First-principles data

DFT (PBEsol) run on PbCuF4 (lead copper fluoride) in C2/m, (100) facet, 11.7 Å thick film (remark: doubtful) finished: computed band gap = 0.4 eV
DFT (r2SCAN) run on Ti2PtNi2 intermetallic in P4/mbm, (100) facet, 10.1 Å thick film finished: computed band gap = 0.0 eV
DFT (LDA) run on NiAu2 intermetallic, slab model of the (001) surface, ≈13-Å-thick layer finished: computed band gap = 0.0 eV
sX-LDA run on Cs2SnHg2Te4 (cesium tin mercury telluride) in C2/m, (010) facet, 9.4 Å thick film finished: computed band gap = 1.1 eV
HSE12s run on BeZnS2 (beryllium zinc sulfide) in Pmn2_1, (110) facet, 9.7 Å thick film finished: computed band gap = 3.0 eV
hybrid DFT (HSE06) run on Rh2NiAl4 intermetallic in R-3m, (10-11) facet, 14.1 Å thick film finished: computed band gap = 0.0 eV
HSE12 run on BaSn2O3 in Imma finished: computed band gap = 1.5 eV
HSEsol+SOC run on ordered Ta0.5Nb0.5W in P4/mmm finished: computed band gap = 0.0 eV
rev-vdW-DF2 run on BaGa2Ge2 (barium gallium germanide) in P-3m1, (10-11) facet, 10.0 Å thick film finished: computed band gap = 0.0 eV
hybrid DFT (HSE06) run on YRhGe in Pnma, (110) surface, 5.4 Å film finished: computed band gap = 0.0 eV
DFT (PBEsol) run on SrNiH6 (strontium nickel hydride) in R-3m finished: computed band gap = 1.8 eV
SCAN0 run on NaCP in Pmmn finished: computed band gap = 4.1 eV